Calculated properties

rev-vdW-DF2 predicts that the band of the O-H stretch of OH bonded to two Hf (one mode per cell) at the reacting site after the step O-H* + MoO2Cl2 → O-MoO2Cl* + HCl on hydroxylated monoclinic HfO2(001), with 7.6 bridging OH per nm² (1.1 nm² cell) (remark: not checked against measurements; the product may have lower forms) has an integrated IR absorption intensity per cell, polarised along the surface normal of 28 km/mol.

HSE gives a defect pair of substitutional Zn on the Al site and substitutional S on the N site (Zn_{Al}–S_{N}) in wurtzite aluminium nitride in P6_3mc, No. 186 (charge +1, spin 1/2, about Cs symmetry, nucleus: N with 4 Al at 1.89 to 1.90 Å, 2.91 Å from the atom with the most spin, mean of 2 alike) an a_iso(¹⁴N) of 2.74 MHz, a dipolar hyperfine coupling T of ¹⁴N (A∥ = A_iso + 2T) of 2.98 MHz, an e²Qq/h (¹⁴N) of 0.34 MHz, an asymmetry of the EFG tensor of 0.17, a site spin magnetisation (Voronoi-cell integration) of 0.053 electrons and a s-orbital spin population in the atom's PAW sphere of 0.002 electrons.